r2SCAN+rVV10//rev-vdW-DF2 predicts that OH on Br-precovered Mo(110) (6.2 Br/nm²) (in-plane cell area 1.12 nm²) (remark: the same calculation in rev-vdW-DF2 missed its lab check on clean surfaces) has a ΔE_form (ref. H2O(g) and H2(g)) of -1.30 eV and an adsorption energy difference from the bare surface (positive if weaker) of 0.26 eV.
r2SCAN-D4//ωB97X-D3(BJ) gives the gas-phase ion-pair formation e⁻ + RhCp(CO)(SMe2) → RhCp(CO)⁻ + Me2S⁺ + e⁻ (remark: not checked against measurements) a thermochemical threshold Eth(0 K) of 8.64 eV.
optB88-vdW//r2SCAN+rVV10 gives the reaction O-[C5H13O2Si]* + Mo(NtBu)2(NMe2)2 → O-Mo(NtBu)2(NMe2)* + [C5H13O2Si]NMe2 (Mo(NtBu)2(NMe2)2 = bis(tert-butylimido)bis(dimethylamido)molybdenum) at a full inhibitor layer of trimethoxy(propyl)silane (bound by Si(nPr)(OMe)3 + H* → SiC5H13O2* + CH4O; 2.8 per nm²), less one molecule per cell, on amorphous SiO2 with 4.1 OH per 100 Å² of surface (A = 1.45 nm² per cell) (remark: not checked against measurements; an unconfirmed saddle; one patch of a glass that a learned potential made; the slab has a lower form) a TS energy relative to separated reactants of 1.08 eV and an activation energy from the adsorbed state of 2.44 eV.
HISS gives a substitutional sulfur impurity adjacent to an interstitial hydrogen atom in silicon-I (spin magnetic moments of 0 and 1 μB in charge states +1 and 0, respectively) (remark: depends on the cell's size) a generalized coordinate change ΔQ, charge states +1/0 of 0.52 amu^½ Å and a ΔR_max between charge states +1 and 0 of 0.03 Å.
detailed balance with unit sticking on r2SCAN+rVV10//rev-vdW-DF2 predicts that SiH3Cl adsorbed on Si-terminated TaSi2(10-12) (remark: the same calculation in rev-vdW-DF2 missed its lab check on binding energies) has a log10 of the thermal desorption rate constant k_des in s⁻¹ at 200 °C of 6.0, a log10 of the thermal desorption rate constant k_des in s⁻¹ at 300 °C of 7.9 and a log10 of the thermal desorption rate constant k_des in s⁻¹ at 400 °C of 9.1.
B3LYP-D4/C-PCM predicts that transition state 3 of the GeF3-SnH3 + HF2⁻ reaction in water (Ge–Sn scission pathway, cluster model of GeSn) (3 further explicit waters, etchant at 1 mol/L, associative path; at this point: Ge-Sn breaks) has a d(Ge–Sn) for the bond to the leaving group of 4.046 Å and an imaginary frequency magnitude of 47 cm-1.
HSE06 on r2SCAN geometries predicts that 4H-SiC (P63mc) with Te on 2.08% of the Si sites (1.0×10²¹ cm⁻³) (periodic array of neutral dopants, site beside 4 C (hexagonal), at the undoped r2SCAN lattice, site symmetry 3m, no spin-orbit coupling) (remark: not checked against measurements; another form is close in energy, and other methods may prefer it; one dopant per cell can't show mixed charge states) has a ratio of free-carrier concentration in the host bands to dopant concentration of 0.00.
r2SCAN+rVV10 gives an adsorbed sulfur atom on freestanding single-layer MoS2 (2H phase) under a biaxial tensile strain of 4% (remark: not checked against measurements) a formation enthalpy of the neutral defect relative to α-S of 0.98 eV, an energy of formation when neutral, molybdenum-rich environment of 2.29 eV and an energy of formation when neutral, sulfur-rich environment of 0.98 eV.
optB88-vdW//rev-vdW-DF2 predicts that the reaction Mo(cyclo[CCHCHCHCHCH])* → Mo* + cyclo[CCHCHCHCHCH]* on Mo/N-terminated β-Mo2N(001) (remark: this method puts whole depositions too far uphill) has a surface reaction energy ΔE, each adsorbate in its own cell of 0.21 eV.
LDA predicts that rutile-structured TiO2 ((001) film with in-plane lattice parameters fixed to those of SnO2, I-4 symmetry, ideal rutile axes ordered a ≤ b) (remark: not checked against measurements) has a lattice parameter a of 4.724 Å, a b of 4.724 Å, a c of 2.865 Å and a V/f.u. of 31.98 Å³.
detailed balance with unit sticking on rev-vdW-DF2 predicts that N2 on (010)-oriented NiSi with a mixed Ni/Si terminating layer (crystal axes chosen so that b < a < c) (remark: this method missed its lab check on binding energies) has a log10 of the thermal desorption rate constant k_des in s⁻¹ at 200 °C of 12.0, a log10 of the thermal desorption rate constant k_des in s⁻¹ at 300 °C of 12.5 and a log10 of the thermal desorption rate constant k_des in s⁻¹ at 400 °C of 12.8.
r²SCAN predicts that an O atom (bonded to 1 In and 2 Ga; 3.00 Å from the defect) at an O vacancy (charge +2; the missing O was bonded to 1 In, 1 Ga and 1 Zn; nearest metals In at 2.8 Å, Zn at 2.9 Å, Ga at 3.1 Å, In at 3.3 Å and Ga at 3.5 Å) in a-In–Ga–Zn–O with cation ratio In:Ga:Zn = 2:3:1 (remark: such values missed their lab check; a learned potential made the glass; includes a lasting rearrangement of the glass) has a ¹⁷O quadrupolar coupling constant C_Q of 6.39 MHz and a quadrupolar asymmetry parameter ηQ of 0.38.